When a C atom (bonded to 3 C and Ru) of intact adsorbed Ru(EtCp)2 on bare Pd(111) (coverage 0.95 per nm²) is calculated with PBEsol ΔSCF on r2SCAN+rVV10 geometries (remark: its lab check passed, but had no case like this; partly dissociated, with a bond stretched by over 18%), the C 1s core-level binding energy (CLBE, Fermi-level reference, aligned to one measured peak) is 284.71 eV.
We ran r2SCAN ΔSCF on r2SCAN+rVV10 geometries on a C atom (bonded to H and 2 C; C-C 1.38 to 1.42 Å) of intact adsorbed HfCp(NMe2)3 on bare β-Si3N4(0001) (coverage 0.67 per nm²) (remark: its lab check passed, but had no case like this; the surface is metastable, as it has a lower form; partly dissociated, with a bond stretched by over 18%; at best metastable, as a reacted form is lower; less sure, as electrons probably drifted into a level that the hole pulls down) and found that its C 1s core-level binding energy (CLBE, from the surface's pre-adsorption vacuum level, aligned to one measured peak) is 290.41 eV.
We ran HSE06 ΔSCF on r2SCAN+rVV10 geometries on a C atom (in CH2Ga; bonded to 2 H and Ga, and to Ga of the surface) of the adsorbed product of the step O-GaMe2* → O-Ga(CH2)* + CH4 (earlier: GaMe3 binds at O-H and loses Me as CH4) on hydroxylated (010) surface of β-Ga2O3 with OH densities of 5.8 nm⁻² (terminal) and 5.8 nm⁻² (bridging) (coverage 0.73 per nm²) (remark: its lab check passed, but had no case like this; the product may have lower forms) and found that its C 1s core-level binding energy (CLBE, from the surface's pre-adsorption vacuum level, aligned to one measured peak) is 288.28 eV.
We ran r2SCAN ΔSCF on r2SCAN+rVV10 geometries on a C atom (in C4H10Ga; bonded to 3 H and C; 1.4 Å above the adsorbate-free surface's top heavy atom) of the adsorbed product of the step O-H* + GaEt3 → O-GaEt2* + C2H6 on hydroxylated monoclinic HfO2(-111) surface (2.3 terminal OH/nm², 2.3 bridging OH/nm²) (coverage 0.76 per nm²) (remark: its lab check passed, but had no case like this; the product may have lower forms) and found that its C 1s core-level binding energy (CLBE, from the surface's pre-adsorption vacuum level, aligned to one measured peak) is 289.77 eV.
When a C atom (bonded to 2 H and 2 C; one of 2 alike) of intact adsorbed tricarbonyl(1,3-cyclohexadiene)ruthenium on pristine Co(0001) (coverage 1.19 per nm²) is calculated with r2SCAN ΔSCF on r2SCAN+rVV10 geometries (remark: its lab check passed, but had no case like this; the hole is probably overscreened in this small cell; a charge-transfer final state, so the main line may lie higher), the C 1s core-level binding energy (CLBE, Fermi-level reference, aligned to one measured peak) is 284.78 eV.
We ran PBEsol ΔSCF on r2SCAN+rVV10 geometries on a C atom (in a molecule with no bond to the surface; bonded to 2 H, C and As; one of 3 alike) of intact adsorbed AsEt3 on (101) face of alpha-cristobalite SiO2 carrying 4.9 hydroxyls per square nanometre as single silanols (coverage 0.61 per nm²) (remark: its lab check passed, but had no case like this) and found that its C 1s core-level binding energy (CLBE, from the surface's pre-adsorption vacuum level, aligned to one measured peak) is 290.02 eV.
When a C atom (in C2H5Zn; bonded to 2 H, C and Zn) of the adsorbed product of the step O-H* + ZnEt2 → O-ZnEt* + C2H6 on ZnO(10-10) (wurtzite), hydroxylated, with 3.0 terminal OH/nm², 3.0 bridging OH/nm² and 3.0 H2O/nm² (coverage 0.75 per nm²) is calculated with r2SCAN ΔSCF on r2SCAN+rVV10 geometries (remark: its lab check passed, but had no case like this; the product may have lower forms), the C 1s core-level binding energy (CLBE, from the surface's pre-adsorption vacuum level, aligned to one measured peak) is 288.47 eV.
When a C atom (bonded to 4 C; one of 2 alike) of intact adsorbed 2,2,6,6-tetramethyl-3,5-heptanedione (enol) on pristine Mo(110) (coverage 0.65 per nm²) is calculated with r2SCAN ΔSCF on r2SCAN+rVV10 geometries (remark: its lab check passed, but had no case like this), the C 1s core-level binding energy (CLBE, Fermi-level reference, aligned to one measured peak) is 285.45 eV.
We ran PBEsol ΔSCF on r2SCAN+rVV10 geometries on a surface C atom (bonded to 3 Si, and to Si of the adsorbate; 0.1 Å above the adsorbate-free surface's top heavy atom) beside reacted SiMe3(NMe2) (split into C4H12NSi (on C and Si) and CH3 (on Si)) on 4H-SiC (11-20), clean (coverage 0.93 per nm²) (remark: its lab check passed, but had no case like this; other products may be lower) and found that its C 1s core-level binding energy (CLBE, from the surface's pre-adsorption vacuum level, aligned to one measured peak) is 288.82 eV and its XPS chemical shift of C 1s from the substrate component is 0.72 eV.
We ran RPBE ΔSCF on r2SCAN+rVV10 geometries on a C atom (bonded to 2 H and 2 C; one of 2 alike) of intact adsorbed Ru(EtCp)2 on pristine Cu(100) (coverage 0.99 per nm²) (remark: its lab check passed, but had no case like this; partly dissociated, with a bond stretched by over 18%) and found that its C 1s core-level binding energy (CLBE, Fermi-level reference, aligned to one measured peak) is 285.12 eV.
We ran PBEsol ΔSCF on r2SCAN+rVV10 geometries on a C atom (in a molecule with no bond to the surface; bonded to H and 2 C; one of 5 alike) of intact adsorbed aniline on H_fcc/Ru(0001) at θ_H = 1 (coverage 0.99 per nm²) (remark: its lab check passed, but had no case like this) and found that its C 1s core-level binding energy (CLBE, Fermi-level reference, aligned to one measured peak) is 283.89 eV.
We ran PBEsol ΔSCF on r2SCAN+rVV10 geometries on a C atom (bonded to 3 H and N; one of 2 alike) of intact adsorbed SiMe3(NMe2) on clean (110) surface of InP (coverage 0.68 per nm²) (remark: its lab check passed, but had no case like this) and found that its C 1s core-level binding energy (CLBE, from the surface's pre-adsorption vacuum level, aligned to one measured peak) is 290.47 eV.
When a C atom (in C4H10Ga; bonded to 3 H and C; one of 2 alike) of reacted GaEt3 (split into C4H10Ga (on Al and N) and C2H5 (on Al)) on clean (10-10) surface of AlN (coverage 1.08 per nm²) is calculated with r2SCAN ΔSCF on r2SCAN+rVV10 geometries (remark: its lab check passed, but had no case like this; other products may be lower), the C 1s core-level binding energy (CLBE, from the surface's pre-adsorption vacuum level, aligned to one measured peak) is 290.39 eV.
When a C atom (in a molecule with no bond to the surface; bonded to 3 H and C; one of 3 alike) of intact adsorbed (2,4-dimethylpentadienyl)(ethylcyclopentadienyl)ruthenium on non-crystalline Al2O3 carrying 7.2 OH per nm² of surface (coverage 0.90 per nm²) is calculated with HSE06 ΔSCF on r2SCAN+rVV10 geometries (remark: its lab check passed, but had no case like this; one small patch, and a learned potential made the glass; the surface is metastable, as it has a lower form), the C 1s core-level binding energy (CLBE, from the surface's pre-adsorption vacuum level, aligned to one measured peak) is 289.80 eV.
When a C atom (in C6H7; bonded to 3 C, and to Ni of the surface) of reacted Pt(MeCp)Me3 (split into C2H6Pt (on Ni and Si), C6H7 (on Ni and Si) and CH3 (on Si)) on clean NiSi(010) (Pnma setting, b the shortest axis) (coverage 0.89 per nm²) is calculated with r2SCAN ΔSCF on r2SCAN+rVV10 geometries (remark: its lab check passed, but had no case like this; the thin slab distorts; the surface is metastable, as it has a lower form; other products may be lower), the C 1s core-level binding energy (CLBE, Fermi-level reference, aligned to one measured peak) is 284.55 eV.
We ran r2SCAN ΔSCF on r2SCAN+rVV10 geometries on a C atom (in C5HF6O2; bonded to H and 2 C) of reacted hexafluoroacetylacetone (enol) (split into C5HF6O2 (on In) and H (on O)) on fluorinated (111) surface of cubic bixbyite In2O3 with 3.4 bridging F atoms per nm² (coverage 0.56 per nm²) (remark: its lab check passed, but had no case like this; other products may be lower) and found that its C 1s core-level binding energy (CLBE, from the surface's pre-adsorption vacuum level, aligned to one measured peak) is 290.46 eV.
When a C atom (bonded to 3 H and Pt; one of 2 alike) of intact adsorbed Pt(MeCp)Me3 on bare W(110) (coverage 0.88 per nm²) is calculated with PBEsol ΔSCF on r2SCAN+rVV10 geometries (remark: its lab check passed, but had no case like this; partly dissociated, with a bond stretched by over 18%; at best metastable, as a reacted form is lower), the C 1s core-level binding energy (CLBE, Fermi-level reference, aligned to one measured peak) is 283.22 eV.
We ran RPBE ΔSCF on r2SCAN+rVV10 geometries on a C atom (in C3NiO3; bonded to O and Ni; one of 3 alike) of the adsorbed product of the step Ni(CO)4 → Ni(CO)3* + CO* on bare Al(111) (coverage 0.91 per nm²) (remark: its lab check passed, but had no case like this; the product may have lower forms) and found that its C 1s core-level binding energy (CLBE, Fermi-level reference, aligned to one measured peak) is 286.28 eV.
We ran r2SCAN ΔSCF on r2SCAN+rVV10 geometries on a C atom (in C4H10Al; bonded to 3 H and C; one of 2 alike) of reacted AlEt3 (split into C4H11AlO (with OH from the slab, with no bond to the surface) and C2H5 (on Si)) on OH/H-terminated Si0.5Ge0.5(100) (OH on Si and H on Ge of each dimer, alternating sides along the row) (coverage 0.82 per nm²) (remark: its lab check passed, but had no case like this; one random arrangement of the alloy; other products may be lower) and found that its C 1s core-level binding energy (CLBE, from the surface's pre-adsorption vacuum level, aligned to one measured peak) is 289.37 eV.
When a C atom (in C2H5Zn; bonded to 2 H, C and Zn) of the adsorbed product of the step ZnEt2 → ZnEt* + Et* on clean (100) surface of TiN (coverage 0.86 per nm²) is calculated with r2SCAN ΔSCF on r2SCAN+rVV10 geometries (remark: its lab check passed, but had no case like this; the product may have lower forms), the C 1s core-level binding energy (CLBE, Fermi-level reference, aligned to one measured peak) is 283.93 eV.
We ran r2SCAN ΔSCF on r2SCAN+rVV10 geometries on a C atom (bonded to H, N and C, and to Zr of the surface) of intact adsorbed pyrrole on OH-terminated m-ZrO2(-111) (4.5 bridging OH nm⁻²) (coverage 0.75 per nm²) (remark: its lab check passed, but had no case like this) and found that its C 1s core-level binding energy (CLBE, from the surface's pre-adsorption vacuum level, aligned to one measured peak) is 289.76 eV.
When a C atom (bonded to 3 H and C) of intact adsorbed Pt(MeCp)Me3 on clean, distorted cubic TaN(100) surface (coverage 0.65 per nm²) is calculated with PBEsol ΔSCF on r2SCAN+rVV10 geometries (remark: its lab check passed, but had no case like this; the thin slab distorts; the surface is metastable, as it has a lower form; partly dissociated, with a bond stretched by over 18%; the slab is probably too thin, so it may be 0.4 eV off; the hole is probably overscreened in this small cell), the C 1s core-level binding energy (CLBE, Fermi-level reference, aligned to one measured peak) is 285.67 eV.
We ran PBEsol ΔSCF on r2SCAN+rVV10 geometries on a C atom (in C3H9Si; bonded to 3 H and Si; one of 3 alike) of the adsorbed product of the step SiMe3(NMe2) → SiMe3* + NMe2* on clean (110) surface of InAs (coverage 0.64 per nm²) (remark: its lab check passed, but had no case like this; the product may have lower forms) and found that its C 1s core-level binding energy (CLBE, from the surface's pre-adsorption vacuum level, aligned to one measured peak) is 288.78 eV.
When a C atom (in C6H18N3V; bonded to 3 H and N; one of 6 alike) of the adsorbed product of the step Si-H* + V(NMe2)4 → Si-V(NMe2)3* + HNMe2 on Si(100)-(2×1), with one H on each dimer atom (coverage 0.85 per nm²) is calculated with HSE06 ΔSCF on r2SCAN+rVV10 geometries (remark: its lab check passed, but had no case like this; the product may have lower forms), the C 1s core-level binding energy (CLBE, from the surface's pre-adsorption vacuum level, aligned to one measured peak) is 290.60 eV.